Computed values

compound; symmetry; theory; remark; E_form [eV atom⁻¹]; experiment
CsK₃Se₄Zn₂; Cm, no. 8; BLYP; doubtful: it includes the strain energy of another functional's geometry; -1.09; -
AlO₆Sb₂Sc; R3m, no. 160; r²SCAN; -; -2.39; -
AsCdGaS; R3m, no. 160; GGA-PBEsol; -; -0.46; -
As₃La₃LuSb₃Y₂; Cm, no. 8; HSE; -; -1.59; -
HfMn₃Ti₂V₆; Immm, no. 71; r2SCAN-L; doubtful: it includes the strain energy of another functional's geometry; -0.11; -
CrIn₄; Im3̄m, no. 229; HSE; -; 0.31; -
AlCuGaRu; F4̄3m, no. 216; DFT-LDA; -; -0.30; -
NbTa₂W₄; R3̄m, no. 166; r²SCAN; -; -0.07; -
Al₃Cu₃Ni₂; P6̄2m, no. 189; HSE; doubtful: it includes the strain energy of another functional's geometry; -0.39; -
Al₃C₄Nb₃Si₂; P3̄m1, no. 164; mBEEF; -; -0.16; -
In₂LuZr₃; P3̄m1, no. 164; GGA-PBEsol; -; -0.28; -
F₆PtRb; R3̄m, no. 166; r²SCAN; -; -1.92; -
Br₆CaNa₂Sn; R3, no. 146; vdW-DF; -; -1.85; -
Rh₂RuSc₃; P3̄m1, no. 164; r²SCAN; doubtful: it includes the strain energy of another functional's geometry; -0.95; -
AuCu₃; P6₃/mmc, no. 194; MACE-MPA-0 (machine-learned potential); -; -0.04; AuCu3 (L12, Pm-3m): formation enthalpy = -26.8 kJ/mol
HfZr3CN3; Pmm2; vdW-DF; -; -1.77; -
Al₃Ru₂Ti; Pm, no. 6; HSE; -; -0.61; -
Cu₄RhSc; F4̄3m, no. 216; PET-OMAD-S (machine-learned potential); -; -0.29; -
AlBi₂O₆Sc; R3, no. 146; TM; -; -2.37; -
ErTe₂Tl; R3̄m, no. 166; MACE-MPA-0 (machine-learned potential); not the ground state; -1.07; -
K4Ca2Cd2Bi3Sb; Fmm2; GGA-PBEsol; -; -0.58; -
Au2CdSiTe4; I-42m; r²SCAN; -; -0.15; -
PbMgC2O6; R-3; HSE; -; -1.78; -
MgSe₂TeZn₂; Imm2, no. 44; r²SCAN; -; -0.90; -